Computed values

intermetallic FePt₃Cu₂ (space group P4/mmm) by DFT-r2SCAN -> ρ 15.60 g cm⁻³, mean nearest-neighbour (NN) spacing 2.603 Å, unit cell dimension a 3.081 Å, unit cell dimension c 8.613 Å, average distance from the Cu site to its 14 nearest neighbors 2.780 Å
Hf3ScP4 (space group P3m1) by DFT (LDA) (remark: doubtful: it includes the strain energy of another functional's geometry) -> formation enthalpy -1.43 eV atom⁻¹
niobium palladium silicide NbPdSi (space group Pnma), +2% biaxial strain in the (001) plane, other dimensions held by DFT-HSE06 -> computed energy band gap 0.00 eV
scandium aluminum nitride Sc₆AlN₇ (space group I4/mmm), at 3 GPa by DFT-HSE06 -> computed lowest direct band-gap energy E_dir 0.967 eV
platinum hafnium germanide Pt₆HfGe₄ (space group P6̄m2) by PET-OMat-S (machine-learned potential) -> lowest optical-branch frequency at the BZ center (negative for an imaginary mode) 33.74 1/cm
BaYSe₂H (space group P4/mmm), on the lattice of BaYSe2F by DFT-HSE06 -> computed lowest direct band-gap energy E_dir 2.740 eV, VRH shear modulus G 28.78 GPa, Young's modulus (Voigt–Reuss–Hill average) 71.45 GPa, second-order elastic constant C11 118.0 GPa, second-order elastic constant C12 29.27 GPa, second-order elastic constant C13 11.89 GPa
intermetallic SrIrPd (space group Imma) by DFT-r2SCAN -> ρ 10.94 g cm⁻³, mean nearest-neighbour (NN) spacing 2.829 Å, unit cell dimension a 5.207 Å, b lattice parameter 5.610 Å, unit cell dimension c 8.027 Å, average distance from the Pd site to its 6 nearest neighbors 2.784 Å
lanthanum zinc silicide LaZnSi (space group P6̄m2) by MACE-MPA-0 (machine-learned potential) -> incompressibility 65 GPa